Computed values

Sc2IrNi2Pt (C2/m) | HSE06 | ΔHf: -0.8 eV atom⁻¹
HfScN2 (R-3m, rhombohedral) | r2SCAN | ΔHf: -2.1 eV atom⁻¹
GeTiSe3 (R-3) | LDA (remark: doubtful: it includes the strain energy of another functional's geometry) | ΔHf: -0.7 eV atom⁻¹
In7P4As3 (Cm) | PET-MAD-S 1.6 (machine-learned potential) | ΔHf: -0.4 eV atom⁻¹
Y3Se2 (R-3c) | PET-OMAD-S (machine-learned potential) | ΔHf: -1.4 eV atom⁻¹
Ni2SnSb (P-6m2) | LDA (remark: doubtful: it includes the strain energy of another functional's geometry) | ΔHf: -0.3 eV atom⁻¹
MgTe2 (Pnnm) | PBEsol | ΔHf: -0.5 eV atom⁻¹
Rh3Cr (P-6m2, hexagonal) | PBEsol | ΔHf: -0.1 eV atom⁻¹
tungsten digermanide (Cmcm, orthorhombic) | PET-OMAD-S (machine-learned potential) | ΔHf: 0.2 eV atom⁻¹
Ti2Ga2O7 (P2_1/c, monoclinic) | WC (remark: doubtful: it includes the strain energy of another functional's geometry) | ΔHf: -2.5 eV atom⁻¹
IrMn3TiHf3 (Pmmm, orthorhombic) | SevenNet-0 (machine-learned potential) | ΔHf: -0.4 eV atom⁻¹
SnPd5Se2 (I4/mmm, tetragonal) | BEEF-vdW | ΔHf: -0.4 eV atom⁻¹
AuRu4Sc5 (P4/mmm, tetragonal) | r2SCAN+SOC (remark: doubtful: it includes the strain energy of another functional's geometry) | ΔHf: -0.7 eV atom⁻¹
europium oxybromide (P4/nmm, tetragonal) | PBEsol | ΔHf: -2.6 eV atom⁻¹
AlCu4WTi2 (P2_1/m, monoclinic) | r2SCAN+SOC (remark: doubtful: it includes the strain energy of another functional's geometry) | ΔHf: 0.0 eV atom⁻¹
TiTa2Ba3O9 (P-3m1, trigonal) | HSE06 (remark: doubtful: it includes the strain energy of another functional's geometry) | ΔHf: -3.1 eV atom⁻¹
CoTi3Si2 (Pnnm, orthorhombic) | HSE06 (remark: doubtful: it includes the strain energy of another functional's geometry) | ΔHf: -0.6 eV atom⁻¹
Ga3RuSr2 (P6_3/mmc, hexagonal) | r2SCAN+rVV10 | ΔHf: -0.4 eV atom⁻¹
Sb2S2Te (R-3m, rhombohedral) | rMS-RPBEl (remark: doubtful: it includes the strain energy of another functional's geometry) | ΔHf: -0.1 eV atom⁻¹
PtRhFeMg (F-43m, cubic) | r2SCAN | ΔHf: -0.5 eV atom⁻¹
SnHf4C2Se (P-6m2, hexagonal) | r2SCAN | ΔHf: -1.1 eV atom⁻¹
Sn2MnZr3Hf3 (P-62m, hexagonal) | SCAN+rVV10 (remark: doubtful: it includes the strain energy of another functional's geometry) | ΔHf: -0.4 eV atom⁻¹
Ga3Pd4Ca2Si (P-4m2, tetragonal) | HSE06 (remark: doubtful: it includes the strain energy of another functional's geometry) | ΔHf: -0.8 eV atom⁻¹
Mo2TaSi6 (C2/m, monoclinic) | HSE06 (remark: doubtful: it includes the strain energy of another functional's geometry) | ΔHf: -0.5 eV atom⁻¹
Y4SiSbTe2 (P2/m) | PET-OMat-S (machine-learned potential) | ΔHf: -1.2 eV atom⁻¹
NiPt2Co6 (C2/m, monoclinic) | PET-OMat-S (machine-learned potential) | ΔHf: -0.1 eV atom⁻¹
AsSeCl (P6_3mc, hexagonal) | PET-OMat-S (machine-learned potential) (remark: doubtful: it includes the strain energy of another functional's geometry) | ΔHf: -0.4 eV atom⁻¹
Hf2FeCu (P4/mmm) | HSE06 (remark: doubtful: it includes the strain energy of another functional's geometry) | ΔHf: 0.0 eV atom⁻¹
CeRuAsO (P4/nmm) | PBEsol | ΔHf: -1.9 eV atom⁻¹
CuBSe2 (Pna21) | SevenNet-l3i5 (machine-learned potential) | ΔHf: -0.1 eV atom⁻¹
Al2ScN3 (Cm, monoclinic) | PBEsol | ΔHf: -1.5 eV atom⁻¹
Mg4Pt2Ag (R-3m) | TM (remark: doubtful: it includes the strain energy of another functional's geometry) | ΔHf: -0.5 eV atom⁻¹